Simulation summary

Task: estimate the r²SCAN+U result for Cd3Ni2SnO7 (space group R-3m, rhombohedral).
Answer: density 5.32 g/cm³ and energy above competing phases 556 meV/atom

Task: estimate the DFT (r2SCAN) result for Mn4Cu3Ga (space group P4/mmm, tetragonal).
Answer: density 7.43 g/cm³, energy above competing phases 64 meV/atom, cohesive energy 3.52 eV/atom and states at Fermi level 0.47 per eV per atom

Task: estimate the DFT (r2SCAN) result for Mg3MoN4 (space group P-6m2).
Answer: density 4.79 g/cm³, energy above competing phases 364 meV/atom and cohesive energy 4.38 eV/atom

Q: What does DFT (r2SCAN) give for Cu5Si2S (space group P42/m, tetragonal)?
A: The density is 6.10 g/cm³, the energy above competing phases is 257 meV/atom, the cohesive energy is 3.92 eV/atom and the states at Fermi level is 0.23 per eV per atom.

Q: What does r²SCAN+rVV10 give for Sc2Ge2Te5 (space group Cm, monoclinic)?
A: The density is 5.64 g/cm³, the energy above competing phases is 19 meV/atom and the cohesive energy is 4.04 eV/atom.

Q: What does r²SCAN+U give for MgV3Si2O8 (space group C2/c, monoclinic)?
A: The density is 4.35 g/cm³ and the energy above competing phases is 19 meV/atom.

Q: What does DFT (r2SCAN) give for BaY2SnSe6 (space group Pnnm, orthorhombic)?
A: The density is 5.69 g/cm³, the energy above competing phases is 36 meV/atom and the cohesive energy is 4.58 eV/atom.

Task: estimate the DFT (r2SCAN) result for SmScFe2Si2 (space group P4/nmm).
Answer: density 5.75 g/cm³, energy above competing phases 69 meV/atom and states at Fermi level 0.49 per eV per atom